N3 Rh1 Sr3 in P6₃/m, Co-for-Rh substitution, substituted fraction x = 1/4 / LDA / density of states N(E) averaged over approximately E_F ± 0.4 eV 0.683 states/eV per atom / spin polarization around the Fermi energy -5.94 % / M_tot per cell 2.14 Bohr magnetons / largest single-site spin moment (m_max) 0.884 Bohr magnetons
Au2 Pd9 Zr1 in P4/mmm / HSE06 / density of states N(E) averaged over approximately E_F ± 0.4 eV 0.534 states/eV per atom
Pd6Sn2Te in P-62m, neutral Sn vacancy, 27-atom cell / r2SCAN-L / density of states N(E) averaged over approximately E_F ± 0.4 eV 0.340 states/eV per atom
Ca2 Ga7 Ge1 in P4̄m2, neutral native Ga interstitial, cell size N_atoms = 30 / HSE06 / density of states N(E) averaged over approximately E_F ± 0.4 eV 0.257 states/eV per atom
As1 Bi1 Se1 in Pnma, Sn-for-As substitution, substituted fraction x = 1/8 / MS1 / density of states N(E) averaged over approximately E_F ± 0.4 eV 0.176 states/eV per atom
Nb2 P1 Zr1 in Cmcm / optB88-vdW / density of states N(E) averaged over approximately E_F ± 0.4 eV 0.574 states/eV per atom
Au1 Be12 in I4/mmm, neutral Be vacancy (site 2 of 3), cell size N_atoms = 52 / PBEsol / density of states N(E) averaged over approximately E_F ± 0.4 eV 0.213 states/eV per atom
Cu3 Ir1 Mg4 in P4/mmm, neutral Ir vacancy, cell size N_atoms = 32 / PBEsol / density of states N(E) averaged over approximately E_F ± 0.4 eV 0.357 states/eV per atom
Ge2 Mg1 Sr1 Zn2 in P3̄m1, neutral native Ge interstitial, cell size N_atoms = 24 / r2SCAN / density of states N(E) averaged over approximately E_F ± 0.4 eV 0.232 states/eV per atom
Fe7 Hf2 in C2/m, neutral interstitial O, cell size N_atoms = 36 / PBEsol / density of states N(E) averaged over approximately E_F ± 0.4 eV 1.042 states/eV per atom / spin polarization around the Fermi energy -18.36 % / M_tot per cell 50.33 Bohr magnetons / largest single-site spin moment (m_max) 2.142 Bohr magnetons
Mo2 S8 Ta1 V1 in Pmm2, W-for-Mo substitution (site 2 of 2), substituted fraction x = 1/4 / HSE06 / density of states N(E) averaged over approximately E_F ± 0.4 eV 0.292 states/eV per atom
Ga1 La4 Zn3 in R3̄m / HSE12s / density of states N(E) averaged over approximately E_F ± 0.4 eV 0.819 states/eV per atom
Al5 In1 P4 Sb2 in P3m1, Te-for-Sb substitution (next to 1 Al and 3 In), substituted fraction x = 1/6 / PBEsol / density of states N(E) averaged over approximately E_F ± 0.4 eV 0.183 states/eV per atom
In7 Pd3 in Im3̄m, Bi-for-Pd substitution, substituted fraction x = 1/12 / PBEsol / density of states N(E) averaged over approximately E_F ± 0.4 eV 0.290 states/eV per atom
VPt2Pd6 in Fmmm, Ni substituting for Pt, 1 in 6 / r2SCAN (remark: doubtful) / density of states N(E) averaged over approximately E_F ± 0.4 eV 0.991 states/eV per atom / spin polarization around the Fermi energy -16.51 % / M_tot per cell 1.314 Bohr magnetons / largest single-site spin moment (m_max) 1.016 Bohr magnetons
Al1 Ti2 in I4/mmm, Cd-for-Al substitution, substituted fraction x = 1/9 / PBEsol / density of states N(E) averaged over approximately E_F ± 0.4 eV 0.924 states/eV per atom
B2 Ir2 Sr1 in Fddd, neutral Sr vacancy, cell size N_atoms = 30 / HSE06 / density of states N(E) averaged over approximately E_F ± 0.4 eV 0.156 states/eV per atom
4H-NbSe2 in P-6m2 / r2SCAN / density of states N(E) averaged over approximately E_F ± 0.4 eV 0.723 states/eV per atom
Au2 Bi3 Cu4 Sn3 in P3m1, neutral Cu vacancy (site 1 of 4), cell size N_atoms = 36 / r2SCAN / density of states N(E) averaged over approximately E_F ± 0.4 eV 0.409 states/eV per atom
Mg3ZnGa4 in P-1, neutral Zn-on-Ga antisite, 32-atom cell / HSEsol / density of states N(E) averaged over approximately E_F ± 0.4 eV 0.295 states/eV per atom
Rh1 Sb1 Y1 in F4̄3m / r2SCAN / density of states N(E) averaged over approximately E_F ± 0.4 eV 0.871 states/eV per atom
Al4 Ta1 Ti3 in P4/mmm, Ga-for-Al substitution (next to 4 Al and 8 Ti), substituted fraction x = 1/16 / r2SCAN / density of states N(E) averaged over approximately E_F ± 0.4 eV 0.705 states/eV per atom
ordered LaPt₂Ga₁.₅Al₀.₅ in P4̄m2 / r2SCAN / density of states N(E) averaged over approximately E_F ± 0.4 eV 0.646 states/eV per atom
C5 Ti4 Zr2 in R3̄m, neutral native Ti interstitial, cell size N_atoms = 33 / r2SCAN / density of states N(E) averaged over approximately E_F ± 0.4 eV 0.508 states/eV per atom